DFT results

crystal & symmetry & theory & result & experimental value \\
\hline
orthorhombic RbMoO$_3$(IO$_3$) & Pna2$_1$ & r2SCAN meta-GGA & C$_{44}$ 21.9 GPa; C$_{55}$ 16.0 GPa; C$_{66}$ 10.8 GPa & - \\
tetragonal Mg$_9$InAl$_2$ intermetallic & P4/mmm & r2SCAN meta-GGA & imaginary part of the interband dielectric function at 3 eV 5.3; imaginary part of the interband dielectric function at 5 eV 0.93 & - \\
Rb2SrUTe4 & P2/m & r2SCAN+rVV10 & electron density-of-states effective mass 3.1 m₀; N$_c$ at 300 K 1.3e+20 per cm³; energy separation to the next conduction band of the same spin 0.27 eV; energy offset to the CBM of the other spin channel 1.11 eV; hole eff. mass 1.1 m₀; m$_h$* (DOS) 1.2 m₀ & - \\
tetragonal Mn$_3$Pt intermetallic & P-4m2 & r2SCAN meta-GGA & elastic shear modulus 61.7 GPa; Young's modulus (Y) 158 GPa; lateral contraction ratio ν 0.28; crystal density 10.3 g/cm^3; bulk modulus 122 GPa; universal anisotropy index (5G_V/G$_R$ + K$_V$/K$_R$ − 6) 2.8 & Mn3Pt (Pm-3m): bulk modulus = 111 GPa \\